DFT results

Calculations on a strontium–copper defect pair (Sr_Hf–Cuᵢ) in monoclinic hafnium dioxide (charge +2, spin 1/2, about C1 symmetry, nucleus: Hf with 7 O at 2.02 to 2.29 Å, 3.93 Å from the atom with the most spin) with PBEsol on HSE06 geometries yield a net spin within the atom's Voronoi cell of 0.006 electrons.
Calculations on technetium replacing silicon in 4H-carborundum (4H polytype, charge 0, spin 1/2, on the quasi-cubic site of Si, about C1 symmetry, nucleus: Si with 4 C at 1.88 to 1.90 Å, 3.02 Å from the atom with the most spin) with r2SCAN on HSE06 geometries yield a net spin within the atom's Voronoi cell of 0.018 electrons.